Pd2InO4 in I41/a, H_i^× defect, calculated in a cell of 28 atoms
functional: AM05
density of states within about 0.4 eV of the Fermi level: 0.226 states/eV per atom

6H-BaFeO3 in P63/mmc, B_O defect (site 1 of 2), substitution level 1/18
functional: PBEsol
density of states within about 0.4 eV of the Fermi level: 0.387 states/eV per atom
spin polarisation near the Fermi level: -35.20 %
net spin moment of the cell: 18.23 μB
largest spin moment on one atom: 3.123 μB

CaBi in P4/mmm
functional: r²SCAN
density of states within about 0.4 eV of the Fermi level: 0.337 states/eV per atom

Ni2Ge in P63/mmc, Bi_Ge defect, substitution level 1/12
functional: TM
density of states within about 0.4 eV of the Fermi level: 0.591 states/eV per atom

WFePt2 in P4/mmm
functional: PBEsol
density of states within about 0.4 eV of the Fermi level: 0.692 states/eV per atom
spin polarisation near the Fermi level: -30.03 %
largest spin moment on one atom: 2.963 μB

TiMo3S7Se in Pm, Cl_S defect (site 6 of 7), substitution level 1/28
functional: r2SCAN+D3(BJ)-ATM
density of states within about 0.4 eV of the Fermi level: 0.275 states/eV per atom

TbRu4P12 in Im-3, v_P^× defect, calculated in a cell of 34 atoms
functional: r²SCAN
density of states within about 0.4 eV of the Fermi level: 0.295 states/eV per atom
spin polarisation near the Fermi level: -28.68 %
net spin moment of the cell: 11.84 μB
largest spin moment on one atom: 5.903 μB

Sc6InAl5 in C2/m, Cd_Al defect (site 3 of 3), substitution level 1/10
functional: LDA
density of states within about 0.4 eV of the Fermi level: 0.591 states/eV per atom

HfTi2ZrO in P4/mmm
functional: LDA
density of states within about 0.4 eV of the Fermi level: 0.957 states/eV per atom

Ti3NiAg2Al15 in Cm
functional: r2SCAN+rVV10
density of states within about 0.4 eV of the Fermi level: 0.451 states/eV per atom
energy of mixing from TiNiAl5 and TiAgAl5 in the R3m structure: 12.74 meV/atom

Hf2TaS2Se4 in P3m1, v_Ta^× defect, calculated in a cell of 36 atoms
functional: rev-vdW-DF2
density of states within about 0.4 eV of the Fermi level: 0.212 states/eV per atom

La2Ru2SnSi in P4mm
functional: PBEsol
density of states within about 0.4 eV of the Fermi level: 0.727 states/eV per atom
shear modulus (Hill average): 34.03 GPa
Young's modulus (Hill average): 88.98 GPa
elastic constant C11: 157.5 GPa
elastic constant C12: 71.81 GPa
elastic constant C13: 40.91 GPa

Hf3S4Te2 in C2/m
functional: rev-vdW-DF2
remark: doubtful: the average over energy may be far from the value at the Fermi level itself, and can even change the other way
density of states within about 0.4 eV of the Fermi level: 0.177 states/eV per atom

Y4BSe3 in Cmmm
functional: HSE06
density of states within about 0.4 eV of the Fermi level: 0.227 states/eV per atom
shear modulus (Hill average): 55.58 GPa
Young's modulus (Hill average): 135.5 GPa
Poisson's ratio (Hill average): 0.219
longitudinal speed of sound in a polycrystal: 5.312 km/s
transverse speed of sound in a polycrystal: 3.187 km/s

TaNbC2 in R3m, v_C^× defect (site 1 of 2), calculated in a cell of 28 atoms
functional: r²SCAN
density of states within about 0.4 eV of the Fermi level: 0.243 states/eV per atom

alpha-Ti
functional: WC
density of states within about 0.4 eV of the Fermi level: 1.355 states/eV per atom

Li2Tl in Cmcm, Cd substituting for Tl, 1 in 12
functional: LDA
density of states within about 0.4 eV of the Fermi level: 0.300 states/eV per atom

PtTa2S2Se4, P_Se defect (3-fold site) in a sheet, P doping level: 25%
functional: r2SCAN+rVV10
density of states within about 0.4 eV of the Fermi level: 0.332 states/eV per atom

SrTiPt2Al in I-4m2
functional: PBEsol
density of states within about 0.4 eV of the Fermi level: 0.900 states/eV per atom

GaBi in P2/m
functional: PBEsol
remark: doubtful
density of states within about 0.4 eV of the Fermi level: 0.451 states/eV per atom

NiCu5Al4 in P3m1, Si_Al defect (site 1 of 4), Si doping level: 25%
functional: r²SCAN
density of states within about 0.4 eV of the Fermi level: 0.402 states/eV per atom
spin polarisation near the Fermi level: -23.22 %

TiCuNi4 in R3m
functional: LDA
density of states within about 0.4 eV of the Fermi level: 1.050 states/eV per atom
energy of mixing from TiCu5 and TiNi5 in the F-43m structure: 0.994 meV/atom

Ba3Zn4Si4 in Immm
functional: optPBE-vdW
density of states within about 0.4 eV of the Fermi level: 0.338 states/eV per atom

Ag2InNiF8 in P2/m, v_F^× defect (next to 1 In), calculated in a cell of 24 atoms
functional: r²SCAN
density of states within about 0.4 eV of the Fermi level: 0.247 states/eV per atom
spin polarisation near the Fermi level: 21.62 %
net spin moment of the cell: 3.006 μB
largest spin moment on one atom: 1.670 μB